DFT results

crystal & space group & theory & width of the hyperbolic range of photon energy [eV] & chroma C* & lightness L* & redness a* & yellowness b* & least plasma energy over polarisations [eV] \\
\hline
SrGa4 & I4/mmm & r2SCAN meta-GGA & 0.21 & 2 & 81 & 1 & -2 & 2.92 \\
Mg2Rh5BeB2 & P4/mbm & r2SCAN meta-GGA & 0.00 & 5 & 75 & 4 & 2 & 3.49 \\
PdPtGa & Pnma & r2SCAN meta-GGA & 0.00 & 8 & 82 & 0.00 & 8 & 3.82 \\
CaYPt2 & Fm-3m & r2SCAN meta-GGA & 0.00 & 19 & 82 & 2 & 19 & 6.52 \\